DFT results

According to r²SCAN, the cesium sodium samarium chloride Cs<sub>2</sub>NaSmCl<sub>6</sub> (Fm-3m, #225) has a volume of 32 Å3/atom. According to LDA, MgVI4 (C2/m) (spins parallel) has a highest spin moment of any atom of 2.667 Bohr magnetons. According to PBEsol, the nickel antimonide Ni<sub>3</sub>Sb<sub>2</sub> (Ibam, #72) (in the unit cell of Pd<sub>3</sub>Sb<sub>2</sub>) has a DOS near E<sub>F</sub> (about ±0.2 eV) of 0.556 states/eV per atom. At the LAK level, Cl<sub>2</sub>H<sub>8</sub>N<sub>4</sub>Zn (C2/m, #12) shows a calculated direct gap E<sub>g</sub>,dir of 5.484 eV. At the PBEsol+DMFT level, Fe<sub>4</sub>PtCo<sub>3</sub> intermetallic (C2/m, #12) shows a largest paramagnetic-state d-shell local moment at long times of 1.956 Bohr magnetons, a largest instantaneous d-electron local moment of 2.462 Bohr magnetons and a quasiparticle mass renormalisation of 3.525. According to HSE06, AsSc<sub>4</sub>Se<sub>3</sub>Te (P-1, #2) (P-1 site ordering, fraction of unlike pairs = 39%) has a calculated band gap of 0.0 eV. At the PET-OMat-S+D3(BJ) (machine-learned potential) level, AuClS<sub>2</sub> (C222<sub>1</sub>, #20) (remark: without LO-TO splitting) shows a highest-frequency Γ mode without LO–TO splitting of 642 cm^-1. At the HISS level, the iron cobalt silicide FeCoSi (Pnma, #62) (at a pressure of 5 GPa) (remark: doubtful: the run may have ended in a false, metastable or unconverged electronic or spin state) shows a net spin moment of 1.2 μB/atom. According to GFN1-xTB (tight binding), spinel trisilicon tetranitride (-0.8% strain applied along the [110] axis) has an orientationally averaged effective hole mass (harmonic average) of 0.923 m₀, an E<sub>strain</sub> of 0.834 meV per atom and a uniaxial stress σ (positive in tension) of -3.715 GPa. According to r²SCAN, F<sub>2</sub>GaH<sub>4</sub>Lu (I4/mmm, #139) has a volume of 14 Å3/atom. According to r²SCAN, BaIn<sub>8</sub>Ir<sub>2</sub>Rh<sub>4</sub>Sr (P2/m, #10) has a volume of 22 Å3/atom. At the PET-OMAD-S (machine-learned potential) level, AsGa<sub>2</sub>P<sub>5</sub>Sb<sub>4</sub> (P3m1, #156) shows a formation energy of 0.1 eV per atom. At the PBEsol level, the iridium bismuth sulfide IrBiS (P2<sub>1</sub>3, #198) (-1.2% strain applied along the [001] axis) shows a CBM effective mass of 0.38 m₀. According to r²SCAN+rVV10, the strontium calcium cobalt carbide SrCaCo<sub>4</sub>C<sub>4</sub> (I422, #97) has a DOS near E<sub>F</sub> (about ±0.2 eV) of 0.521 states/eV per atom. At the HSE06 level, the manganese iron cobalt germanide MnFe<sub>5</sub>CoGe (Pm, #6) shows a DOS near E<sub>F</sub> (about ±0.4 eV) of 0.295 states/eV per atom, a DOS spin polarization near E<sub>F</sub> of -14.82 % and a highest spin moment of any atom of 3.401 Bohr magnetons. At the r²SCAN level, NpNi<sub>2</sub> intermetallic (R-3m, #166) (uniaxial strain ∥ [0001]: +1.5%, transverse dimensions constant) shows a DOS near E<sub>F</sub> (about ±0.4 eV) of 1.149 states/eV per atom, an E<sub>strain</sub> of 2.429 meV per atom and a uniaxial stress σ (positive in tension) of 3.458 GPa. According to LDA, Cr<sub>2</sub>Cu<sub>2</sub>Pb<sub>2</sub>S<sub>5</sub>Te (Pm, #6) has a highest spin moment of any atom of 2.752 Bohr magnetons. According to SevenNet-l3i5 (machine-learned potential), the tungsten rhenium oxide W<sub>3</sub>ReO<sub>12</sub> (I4mm, #107) (remark: doubtful) has an elastic stiffness constant C<sub>44</sub> of 57.13 GPa, a Poisson's ratio from the Hill-averaged bulk and shear moduli of 0.286, a longitudinal sound speed in the polycrystalline material of 7.510 km/s, a speed of sound (shear waves, polycrystal) of 4.112 km/s and an elastic-constant Debye temperature T<sub>D</sub> of 563.4 K. According to PET-OMAD-S (machine-learned potential), HfTiNbSn intermetallic (P4mm, #99) (+1.6% (001) biaxial strain) has an E<sub>strain</sub> of 5.566 meV per atom and a mean in-plane normal stress in the tension-positive convention of 2.913 GPa. According to r²SCAN+D3(BJ), Tl2O (R-3m) (+1.5% uniaxial strain along [11-20], other dimensions held) has an average nearest-neighbor distance of 2.527 Å, a shortest Tl nearest-neighbour distance of 2.527 Å and a longest Tl–neighbour distance in the first coordination sphere of 2.550 Å. At the DD-PBE0 level, the barium strontium rhodium hydride BaSrRhH<sub>5</sub> (Imm2, #44) (-1.2% strain applied along the [100] axis) shows a calculated band gap of 1.0 eV. According to PET-OMat-S (machine-learned potential), Nb2Pt2GeSi (Pmc21) (remark: without LO-TO splitting) has a highest-frequency Γ mode without LO–TO splitting of 404 cm^-1. At the LDA level, AgCo<sub>4</sub> intermetallic (I4/m, #87) (-3% (001) biaxial strain) shows a net spin moment of 1.3 μB/atom. According to SevenNet-0 (machine-learned potential), the sodium scandium telluride NaScTe<sub>2</sub> (P6<sub>3</sub>/mmc, #194) has an elastic stiffness constant C<sub>44</sub> of 9.07 GPa, a Poisson's ratio from the Hill-averaged bulk and shear moduli of 0.324, a longitudinal sound speed in the polycrystalline material of 3.242 km/s, a speed of sound (shear waves, polycrystal) of 1.655 km/s and an elastic-constant Debye temperature T<sub>D</sub> of 178.2 K.